Computed values

According to DD-r2SCANH, Si3H12GaN (space group R3m) has a theoretical band gap of 7.54 eV. At the optB88-vdW level, Sc2InN3 (space group I4/mmm) (at 5 GPa) shows a theoretical band gap of 0.56 eV. According to ωB97X, magnesite (MgCO3) (space group R-3c) has a theoretical band gap of 12.64 eV. According to DFT-HSE06, AuSnSb (space group F-43m) has a theoretical band gap of 0.00 eV. According to MVS, ordered Sn0.375Ge0.625 (space group P-4m2) has a theoretical band gap of 0.59 eV. According to HISS, IrRhAl2 (space group Fm-3m) has a theoretical band gap of 0.00 eV. According to r2SCAN+rVV10, Ca2Mg3Pd2 (space group C2/m) (ε_biax = +2% in the (001) plane, all other strains zero) has a theoretical band gap of 0.00 eV. At the HISS+SOC level, WIrCu (space group P4/nmm) (at the lattice parameters of RuIrCu) shows a theoretical band gap of 0.00 eV. According to DFT-r2SCAN, HfZrTiTeS5 (space group P1) has a theoretical band gap of 0.55 eV. According to DFT-PBEsol, Al4NSb3 (space group I-42m) (+4.5% uniaxial strain along [110]) has a theoretical band gap of 0.00 eV. According to vdW-DF-C09, BaPbCdO2Br2 (space group Cm) has a theoretical band gap of 2.64 eV. According to LDA+SOC, Nb2TiSiC4 (space group P3m1) ([1-100]–[0001] shear strain: +4.5%) has a theoretical band gap of 0.00 eV. At the DSH level, AlO (space group Immm) (at the lattice parameters of GaO) shows a theoretical band gap of 4.10 eV. At the DFT-r2SCAN level, Sr6SeSTe4 (space group C2/m) shows a theoretical band gap of 2.13 eV. At the DFT-r2SCAN level, TiPdGe (space group F-43m) (+0.75% (110) biaxial strain) shows a theoretical band gap of 0.68 eV. At the HSEsol level, BaMgAl2Ga (space group F222) shows a theoretical band gap of 0.00 eV. At the DFT-HSE06 level, SrGa2 (space group P6/mmm) shows a theoretical band gap of 0.00 eV. According to DFT-PBEsol, Mg2Cd2Zn2Te5Se (space group C2) has a theoretical band gap of 1.11 eV. At the DFT-HSE06 level, Sr3AuN (space group Pm-3m) shows a theoretical band gap of 0.00 eV. At the DFT-r2SCAN level, TiInSb (space group P4/nmm) shows a theoretical band gap of 0.00 eV. At the r2SCAN+SOC level, Mg2AsN3 (space group Cmc2_1) shows a theoretical band gap of 3.26 eV. At the GLLB-SC level, chalcopyrite ZnGeAs2 (space group I-42d) (-2% uniaxial strain along [100]) shows a theoretical band gap of 0.44 eV. Measurements on unstrained ZnGeAs2 (I-42d) find a band gap of 1.15 eV. According to rSCAN, TiCoSi (space group P-62m) (under uniaxial strain of +2.4% in the [11-20] direction, other dimensions fixed) has a theoretical band gap of 0.00 eV. According to DFT-HSE06, SrCuO6I (space group P312) (remark: doubtful: two programs disagree under PBEsol) has a theoretical band gap of 2.70 eV. At the DD-r2SCANH level, Rb2Zn2OSe2 (space group C2/m) shows a theoretical band gap of 3.92 eV. At the evGW0@r2SCAN level, NaHO (space group Cmc2_1) shows a theoretical band gap of 7.17 eV. According to AM05, HfAu2In (space group Fm-3m) has a theoretical band gap of 0.00 eV. At the DFT-PBEsol level, SnSi2Ge3 (space group Cm) (-1% (001) biaxial strain) (remark: doubtful: the gap is so narrow that the bands may be crossed or inverted) shows a theoretical band gap of 0.14 eV. At the mBEEF level, Ga3AlPSb3 (space group Cm) (+1% (010) biaxial strain) shows a theoretical band gap of 0.33 eV. According to PBEsol+SOC, VSnS2Se2 (space group Pm) (at 6 GPa) has a theoretical band gap of 0.00 eV. At the MS-PBEl level, TiTaNb2Mo4 (space group R-3m) shows a theoretical band gap of 0.00 eV. According to DFT-r2SCAN, Sc5Nb2O12 (space group C2/m) has a theoretical band gap of 0.00 eV.